A neutral Sb-on-Se antisite defect (site 1 of 4) in TlSbSe₂ [No. 1] (cell size N_atoms = 32) was studied in DFT (PBEsol) (remark: doubtful: the result may have an error that comes from the set-up or the analysis), where its mean outward shift of the defect site's first shell of neighbours equals -0.004 Å.

Within DFT (PBEsol), AuSn5P4 [I4/mmm] is found to have a bulk modulus of 83 GPa.